Simulation summary

PBEsol on r2SCAN+rVV10 geometries predicts that a free-standing (100) film of 6 cation layers cut from polar orthorhombic (Pca21) HfO2 (polar axis c, 1×2 cell, bare, doped with 2 Gd for Hf and 1 O vacancy per 51 Å² cell, dopants in the second cation layer) (remark: not checked against measurements) has an energy of solution of bixbyite Gd₂O₃ with formation of monoclinic HfO₂ of 0.463 eV per Gd and a doping-induced change in the vacuum level difference (dopant-side surface minus opposite surface) of -0.51 eV.